Formula & Space group & System & Theory & Remark & ⁷⁵As isotropic hfcc [MHz] & ⁷⁵As dipolar hyperfine coupling A$_{dip}$ (A∥ = A$_{iso}$ + 2A_dip) [MHz] \\
\hline
zinc-blende GaAs & F-43m & Cl on As's site, charge +1, spin 1/2, about C3v symmetry, nucleus: As with 4 Ga at 2.45 to 2.46 Å, 8.39 Å from the atom with the most spin, mean of 6 alike & DD-PBE0 on HSE06 geometries & this charge is never the stable one; the isotropic part lacks core polarization & 10.8 & 0.33 \\